Calculated properties

crystal & space group & case & method & result \\
\hline
Y3IrO6 & R-3 & N on O's site & the study of a defect (r2SCAN, against HSE06's band edges) & defect formation energy at mid-gap under the most favorable growth conditions 3.14 eV \\
Ge2As2Se5 & P-3m1 & Hg on the As site (HgAs) & the study of a defect (r2SCAN+rVV10, against HSE06's band edges) & defect formation energy at mid-gap under the most favorable growth conditions -0.71 eV; defect formation energy at mid-gap on the lowest-energy site under the most favorable growth conditions -0.71 eV \\
Cu4Mo5O17 & P-1 & Ta on the Mo site (TaMo) & the study of a defect (r2SCAN, against HSE06's band edges) & defect formation energy at mid-gap under the most favorable growth conditions 0.84 eV \\
M'-YTaO4 & P2/c & Ti on the Ta site (TiTa) & the study of a defect (r2SCAN, against HSE06's band edges) & defect formation energy at mid-gap under the most favorable growth conditions -0.15 eV \\
orthorhombic Ru2Si3 & - & Si self-interstitial (Si_i) & the study of a defect (r2SCAN, against HSE06's band edges) & defect formation energy at mid-gap under the most favorable growth conditions 1.53 eV; formation energy of the interstitial with the Fermi level at midgap, referenced to the pure element 1.25 eV \\
Ca3Mg2Cu2P4 & P-3m1 & Zn interstitial (Zn_i) & the study of a defect (r2SCAN, against HSE06's band edges) & defect formation energy at mid-gap under the most favorable growth conditions 2.64 eV; formation energy of the interstitial with the Fermi level at midgap, referenced to the pure element 2.53 eV \\
Hg3ZnS4 & P-43m & interstitial H & the study of a defect (r2SCAN+rVV10, against HSE06's band edges) & defect formation energy at mid-gap under the most favorable growth conditions 0.64 eV \\
BaSiO3 & P212121 & Fe on the Si site (FeSi) & the study of a defect (r2SCAN, against HSE06's band edges) & defect formation energy at mid-gap under the most favorable growth conditions 0.71 eV \\